Simulation summary

According to HSE06 ΔSCF, an Al atom (bonded to 4 O at 1.78 to 1.86 Å; 1.7 Å from the defect's centre; 3.0 Å into the amorphous Al2O3 from the interface) at an O vacancy (charge +2; 1.9 Å into the amorphous Al2O3 from the interface) in a stack of Al2O3 (amorphous) on Ga2O3(-201) (β phase) (remark: atoms' shifts narrowly missed their lab check; one small model of the interface; the glass has partly ordered; the frozen core made Al's shifts 12% off in test molecules) has a ΔEB(Al 2p) relative to the same atom in the defect-free system of 1.07 eV.

According to PBEsol ΔSCF on r²SCAN geometries, the yttrium-aluminum pair (Y_Hf–Al_Zr) in HfZrO4 (Pc) (polar orthorhombic phase, Hf and Zr in alternate (001) planes, charge -2, atom: Al with 6 O at 1.86 to 2.09 Å, part of the defect) (remark: such values missed their lab check, which had only other elements) has an Al 2p BE shift referenced to the aluminum-on-hafnium defect with charge -1 of -0.19 eV.

According to PBEsol ΔSCF on HSE06 geometries, an Al atom (bonded to 5 O at 1.80 to 1.90 Å; 2.3 Å from the defect's centre; 0.8 Å into the amorphous Al2O3 from the interface) at an O vacancy (charge 0; at the interface) in a stack of interface model of orthorhombic Hf0.5Zr0.5O2(100) on a-Al2O3 (remark: atoms' shifts narrowly missed their lab check; one small model of the interface; the alloy is an ordered stand-in; the frozen core made Al's shifts 12% off in test molecules) has an aluminum 2p binding energy minus its average over the interior of the amorphous Al2O3 lacking the defect of -0.66 eV, an initial-state contribution to the Al 2p core-level shift relative to the mean line position inside defect-free amorphous Al2O3 of -0.24 eV and a final-state shift ΔEFS(Al 2p) vs. the mean line inside a-Al2O3 without the defect of -0.42 eV.

According to r²SCAN ΔSCF, an Al atom (bonded to 6 O at 1.85 to 2.18 Å; 3.8 Å into the amorphous Al2O3 from the electrode's outer plane) in a stack of amorphous Al2O3 between TaN(001) electrodes (remark: atoms' shifts narrowly missed their lab check; one small model of the interface; the stack has a lower, rebuilt form; the shift's zero is unsure by a few tenths of an eV; the frozen core made Al's shifts 12% off in test molecules) has an Al 2p BE shift (reference: mean peak position in amorphous Al2O3, 3–5.5 Å from the metal) of -0.21 eV.

According to r²SCAN ΔSCF on HSE06 geometries, an Al atom (bonded to 4 O at 1.76 to 1.81 Å; 2.3 Å from the defect's centre; 4.7 Å into the amorphous Al2O3 from the interface at the Ga face (0001) of GaN) at interstitial H (charge +1; 2.6 Å into the amorphous Al2O3 from the interface at the Ga face (0001) of GaN) in a stack of Al2O3 on GaN(0001) (remark: atoms' shifts narrowly missed their lab check; one small model of the interface; the glass has partly ordered; the frozen core made Al's shifts 12% off in test molecules) has an aluminum 2p binding energy minus its average over the interior of the amorphous Al2O3 lacking the defect of 0.67 eV.

According to HSE06 ΔSCF on r²SCAN geometries, an iridium interstitial defect (Ir_i) in α-Al2O3 (charge +1, atom: Al with 4 O at 1.76 to 1.97 Å and 1 Ir at 2.20 Å, 2.2 Å from the defect) (remark: such values missed their lab check, which had only other elements) has an Al 2p XPS chemical shift relative to the defect-free host of -0.43 eV.

According to HSE06 ΔSCF, an Al atom (bonded to 4 O at 1.73 to 1.85 Å; 1.9 Å from the defect's centre; 0.9 Å into the amorphous Al2O3 from the interface) at an O vacancy (charge +2; 0.1 Å into the amorphous Al2O3 from the interface) in a stack of amorphous Al2O3 layer on a bixbyite-structured In2O3(001) substrate (remark: atoms' shifts narrowly missed their lab check; one small model of the interface; includes a wider rearrangement of the stack; the frozen core made Al's shifts 12% off in test molecules) has an aluminum 2p binding energy minus its average over the interior of the amorphous Al2O3 lacking the defect of 0.62 eV.

According to HSE06 ΔSCF, an Al atom (bonded to 4 N at 1.84 to 2.21 Å; 2.7 Å from the defect's centre; 3.4 Å into the Al0.25Ga0.75N from the interface at the Ga face (0001) of GaN) at an N vacancy (charge +3; 6.1 Å into the Al0.25Ga0.75N from the interface at the Ga face (0001) of GaN) in a stack of pseudomorphic Al0.25Ga0.75N on GaN(0001) (remark: atoms' shifts narrowly missed their lab check; one small model of the interface; the alloy is an ordered stand-in; the frozen core made Al's shifts 12% off in test molecules) has an Al 2p binding energy minus its average over interior sites of the Al0.25Ga0.75N without the defect of 1.60 eV.

According to r²SCAN ΔSCF on HSE06 geometries, an Al atom (bonded to 5 O at 1.84 to 2.21 Å and 1 As at 2.59 Å; bonded to the added O; 1.3 Å into the amorphous Al2O3 from the interface) at an As dangling bond (backed by one Al, one Ga and one In) with added OH (charge -2; 0.1 Å into the In0.5Ga0.5As from the interface) in a stack of Al2O3 on arsenic-terminated (001) In0.5Ga0.5As (remark: atoms' shifts narrowly missed their lab check; one small model of the interface; the alloy is an ordered stand-in; the passivant doesn't stay bonded at the defect; the defect has rebonded away from its first site; the frozen core made Al's shifts 12% off in test molecules) has an aluminum 2p binding energy minus its average over the interior of the amorphous Al2O3 lacking the defect of -1.06 eV.